DFT results

formula	symmetry	system	measured	functional	theoretical band gap [eV]
GaAl2PAs2	Imm2	-	-	PBE+D3(BJ)	1.5
h-BN	-	+2.4% uniaxial strain along [11-20], other dimensions held	unstrained BN (hexagonal, P63/mmc): band gap 6.4 eV (approximate)	LDA	3.2